We ran r2SCAN on HSE06 geometries on O on N's site next to a vacancy of Ga in wurtzite GaN (P63mc) (charge +1, spin 3/2, about Cs symmetry, nucleus: Ga with 4 N at 1.93 to 1.94 Å, 1.94 Å from the atom with the most spin, mean of 2 alike) (remark: a state with opposed spins is lower; the ground state is unsure) and found that its quadrupole coupling eQVzz/h of ⁶⁹Ga is 9.59 MHz and its net spin on the atom (in its Voronoi cell) is -0.004 electrons.

We ran hybrid DFT (HSE06) on interstitial F in InGaZnO4 (P2/m) (Ga and Zn ordered in rows, charge 0, spin 1/2, about Cs symmetry, nucleus: Ga with 4 O at 1.81 to 1.86 Å, 1.81 Å from the atom with the most spin) and found that its quadrupole coupling eQVzz/h of ⁶⁹Ga is 17.4 MHz, its field-gradient asymmetry η is 0.07, its net spin on the atom (in its Voronoi cell) is -0.009 electrons, its net s spin on the atom (in its PAW sphere) is -0.004 electrons, its net p spin on the atom (in its PAW sphere) is -0.007 electrons and its net d spin on the atom (in its PAW sphere) is 0.002 electrons.

We ran PBEsol on HSE06 geometries on N on O's site next to a vacancy of O in beta-Ga2O3 (C2/m) (charge +2, spin 1/2, on the O site with 4 Ga at a mean 2.01 Å and the O site with 3 Ga at a mean 1.87 Å, about C1 symmetry, nucleus: Ga with 4 O at 1.83 to 1.87 Å, 3.33 Å from the atom with the most spin) and found that its quadrupole coupling eQVzz/h of ⁶⁹Ga is -16.5 MHz and its net spin on the atom (in its Voronoi cell) is -0.001 electrons.